crystal & space group & method & shortest Ni–X distance (X in the first shell) [Å] & longest Ni–neighbour distance in the first coordination sphere [Å] \\
\hline
PtNiCu$_2$ & No. 12 & PBE & 2.568 & 2.675 \\
NiWO4 & P2/c & PBE & 2.044 & 2.075 \\